crystal  case  theory  remark  perpendicular height of carbon measured from the outermost atoms of the clean surface [angstrom]  nearest-neighbor C–N distance [angstrom]  QTAIM charge of C [e]
atomic C on the TiN(100) surface  1.4 C atoms per nm², energetically preferred site  rev-vdW-DF2  run without spin, though it may be magnetic  1.13  1.31  -0.05